| formula | symmetry | method | screening parameter μ [Å⁻¹] |
|---|---|---|---|
| NaSrP | P-62m | a fit to the RPA's screening (on r2SCAN's bands) | 1.15 |